We ran PBE0-D3(BJ)//ωB97X-D3(BJ) on the process NH₂Br(g) + e⁻ → NH₂(g) + Br⁺(g) + 2e⁻ (remark: not checked against measurements) and found that its thermochemical threshold energy at 0 K is 13.88 eV.
We ran PBE0-D3(BJ)//ωB97X-D3(BJ) on the gas-phase dissociative ionization e⁻ + GaCl3(NH3) → GaCl2(NH3) + Cl⁺ + 2 e⁻ (remark: not checked against measurements) and found that its thermochemical threshold energy at 0 K is 17.39 eV.
When the gas-phase dissociative electron attachment e⁻ + Ta(NEt)F3 → TaF3⁻ + NEt is calculated with r²SCAN-D4//ωB97X-D3(BJ) (remark: not checked against measurements), the thermochemical threshold energy at 0 K is 5.09 eV.
We ran B2GP-PLYP-D3(BJ)//ωB97X-D3(BJ) on dissociative electron attachment to gas-phase CaF₂ yielding F⁻ and CaF (remark: not checked against measurements) and found that its thermochemical threshold energy at 0 K is 2.57 eV.
We ran PBE0-D3(BJ)//ωB97X-D3(BJ) on the gas-phase dissociative electron attachment e⁻ + Si(vinyl)3 → Si(vinyl)2⁻ + C2H3 (remark: not checked against measurements) and found that its thermochemical threshold energy at 0 K is 1.99 eV.
We ran CCSD(T)//ωB97X-D3(BJ) on the polar dissociation of an isolated ReI₃ molecule to ReI₂⁺ and I⁻ by electron impact (remark: not checked against measurements) and found that its thermochemical threshold energy at 0 K is 7.49 eV.
We ran B2GP-PLYP-D3(BJ)//ωB97X-D3(BJ) on the gas-phase ion-pair formation e⁻ + CH2FCH=CH2 → C2H3⁺ + CH2F⁻ + e⁻ (parent molecule: 3-fluoropropene) (remark: not checked against measurements) and found that its thermochemical threshold energy at 0 K is 12.75 eV.
When the gas-phase dissociative electron attachment e⁻ + Ge(OH)3 → Ge(OH)2⁻ + OH is calculated with B2GP-PLYP-D3(BJ)//ωB97X-D3(BJ) (remark: not checked against measurements), the thermochemical threshold energy at 0 K is 2.03 eV.
When the gas-phase dissociative ionization e⁻ + CpH → C5H5 (SMILES [C]1=CCC=C1) + H⁺ + 2 e⁻ (parent molecule: cyclopentadiene) is calculated with CCSD(T)//ωB97X-D3(BJ), the thermochemical threshold energy at 0 K is 18.53 eV.
When the process CF₃COF(g) + e⁻ → CF₂CFO(g) + F⁺(g) + 2e⁻ (parent molecule: trifluoroacetyl fluoride) is calculated with r²SCAN-D4//ωB97X-D3(BJ), the thermochemical threshold energy at 0 K is 22.24 eV.
When the gas-phase dissociative electron attachment e⁻ + Rh(acac)2 → Rh(acac)⁻ + acac (acac: acetylacetonato) is calculated with B2GP-PLYP-D3(BJ)//ωB97X-D3(BJ) (remark: not checked against measurements; a ground state's spin is unsure), the thermochemical threshold energy at 0 K is 3.67 eV.
We ran CCSD(T)//ωB97X-D3(BJ) on the gas-phase dissociative electron attachment e⁻ + SiMeBr3 → SiBr3 + CH3⁻ (remark: not checked against measurements) and found that its thermochemical threshold energy at 0 K is 3.80 eV.
When the gas-phase dissociative ionization e⁻ + CHF2OCH3 → CH3OCHF + F⁺ + 2 e⁻ (parent molecule: difluoromethyl methyl ether) is calculated with ωB97M-V//ωB97X-D3(BJ), the thermochemical threshold energy at 0 K is 22.76 eV.
When the gas-phase dissociative electron attachment e⁻ + GaH(NEtMe) → GaH + NEtMe⁻ is calculated with B2GP-PLYP-D3(BJ)//ωB97X-D3(BJ) (remark: not checked against measurements), the thermochemical threshold energy at 0 K is 1.14 eV.
We ran ωB97M-V//ωB97X-D3(BJ) on the gas-phase dissociative ionization e⁻ + Pt(acac)2 → Pt(acac) + acac⁺ (rearranged) + 2 e⁻ (acac: acetylacetonato) (remark: not checked against measurements) and found that its thermochemical threshold energy at 0 K is 13.02 eV.
When the gas-phase dissociative electron attachment e⁻ + ZrMe4 → ZrMe3⁻ + CH3 is calculated with CCSD(T)//ωB97X-D3(BJ) (remark: not checked against measurements), the thermochemical threshold energy at 0 K is 2.53 eV.
When the gas-phase dissociative ionization e⁻ + HfCp2Cl2 → HfCp2Cl + Cl⁺ + 2 e⁻ is calculated with r²SCAN-D4//ωB97X-D3(BJ) (remark: not checked against measurements), the thermochemical threshold energy at 0 K is 17.63 eV.
When the gas-phase electron-impact dissociative ionization e + SiH₃(NSi₂H₆) → SiH₂(NSi₂H₆)⁺ + H + 2e is calculated with PBE0-D3(BJ)//ωB97X-D3(BJ) (remark: not checked against measurements), the thermochemical threshold energy at 0 K is 10.37 eV.
We ran PBE0-D3(BJ)//ωB97X-D3(BJ) on the gas-phase dissociative ionization e⁻ + AsCl2(NEt2) → AsCl2 + NEt2⁺ (rearranged) + 2 e⁻ (remark: not checked against measurements) and found that its thermochemical threshold energy at 0 K is 7.60 eV.
When the gas-phase dissociative electron attachment e⁻ + SnMe2(OH)2 → SnMe2(OH)⁻ + OH is calculated with r²SCAN-D4//ωB97X-D3(BJ) (remark: not checked against measurements), the thermochemical threshold energy at 0 K is 2.11 eV.
We ran B2GP-PLYP-D3(BJ)//ωB97X-D3(BJ) on the gas-phase dissociative ionization e⁻ + C2H5F → C2H5 + F⁺ + 2 e⁻ (parent molecule: fluoroethane) (remark: this method's mean absolute error is over its lab check's limit) and found that its thermochemical threshold energy at 0 K is 22.10 eV.
We ran r²SCAN-D4//ωB97X-D3(BJ) on dissociative electron attachment to gas-phase AlCl(AsH₃) yielding Cl⁻ and Al(AsH₃) (remark: not checked against measurements) and found that its thermochemical threshold energy at 0 K is 1.34 eV.
When the gas-phase dissociative ionization e⁻ + ScCl3(OMe2) → ScCl2(OMe2) + Cl⁺ + 2 e⁻ is calculated with B2GP-PLYP-D3(BJ)//ωB97X-D3(BJ) (remark: not checked against measurements), the thermochemical threshold energy at 0 K is 18.20 eV.
We ran ωB97M-V//ωB97X-D3(BJ) on gas-phase CO⁺ formation via e⁻ + Fe(CO)₂ → Fe(CO) + CO⁺ + 2e⁻ (remark: not checked against measurements; a ground state's spin is unsure) and found that its thermochemical threshold energy at 0 K is 15.67 eV.
When the gas-phase ion-pair formation e⁻ + SeH(OEt) → SeH⁻ + OEt⁺ (rearranged) + e⁻ is calculated with PBE0-D3(BJ)//ωB97X-D3(BJ) (remark: not checked against measurements), the thermochemical threshold energy at 0 K is 6.33 eV.
When the gas-phase dissociative electron attachment e⁻ + 2-C4F6 → CF3CCCF2⁻ + F (parent molecule: hexafluoro-2-butyne) is calculated with B2GP-PLYP-D3(BJ)//ωB97X-D3(BJ) (remark: not checked against measurements), the thermochemical threshold energy at 0 K is 2.70 eV.
When the gas-phase dissociative ionization e⁻ + Sn(dmamp)2 → Sn(dmamp) + dmamp⁺ (rearranged) + 2 e⁻ (dmamp: 1-dimethylamino-2-methyl-2-propoxo) is calculated with ωB97M-V//ωB97X-D3(BJ) (remark: not checked against measurements), the thermochemical threshold energy at 0 K is 8.73 eV.
When gas-phase CO⁺ formation via e⁻ + FeI(CO)₂ → FeI(CO) + CO⁺ + 2e⁻ is calculated with CCSD(T)//ωB97X-D3(BJ) (remark: not checked against measurements), the thermochemical threshold energy at 0 K is 14.74 eV.
When the gas-phase dissociative electron attachment e⁻ + WCp(CO)2 → W(CO)2⁻ + Cp is calculated with r²SCAN-D4//ωB97X-D3(BJ) (remark: not checked against measurements; a ground state's spin is unsure), the thermochemical threshold energy at 0 K is 2.98 eV.
We ran PBE0-D3(BJ)//ωB97X-D3(BJ) on the gas-phase ion-pair formation e⁻ + TiCl3(acac) → TiCl2(acac)⁺ + Cl⁻ + e⁻ (acac: acetylacetonato) (remark: not checked against measurements) and found that its thermochemical threshold energy at 0 K is 6.36 eV.
When the gas-phase ion-pair formation e⁻ + GaMeBr2 → GaBr2⁻ + CH3⁺ + e⁻ is calculated with r²SCAN-D4//ωB97X-D3(BJ) (remark: not checked against measurements), the thermochemical threshold energy at 0 K is 10.02 eV.
We ran PBE0-D3(BJ)//ωB97X-D3(BJ) on the gas-phase dissociative electron attachment e⁻ + RhCp2 → RhCp + Cp⁻ (remark: not checked against measurements) and found that its thermochemical threshold energy at 0 K is 1.98 eV.